[r²SCAN + T-matrix] B1 MgO, P-for-Mg substitution (PMg), in the q = +1 charge state (remark: not checked against measurements; the defect's scattering is probably a little low; a charged defect's resonance can depend on the cell's size): lowest resonance frequency of phonon scattering from scattering phase shifts, sharp and broad resonances alike = 6.3 THz
[r²SCAN + T-matrix] zinc-blende GaAs (F-43m), interstitial H, charge -1 (remark: not checked against measurements; the defect's scattering is probably a little low; a charged defect's resonance can depend on the cell's size): lowest resonance frequency of phonon scattering from scattering phase shifts, sharp and broad resonances alike = 1.7 THz
[PBEsol (partly with r²SCAN force constants) + T-matrix] zinc-blende AlAs (F-43m), N on As's site, neutral (remark: not checked against measurements): lowest resonance frequency of phonon scattering from scattering phase shifts, sharp and broad resonances alike = 4.0 THz
[HSE06 (partly with r²SCAN force constants) + T-matrix] ZnTe (F-43m), Sb on Zn's site, charge +1 (remark: not checked against measurements; the defect's scattering is probably a little low; a charged defect's resonance can depend on the cell's size; from a small supercell, whose images affect the defect strongly): lowest resonance frequency of phonon scattering from scattering phase shifts, sharp and broad resonances alike = 1.0 THz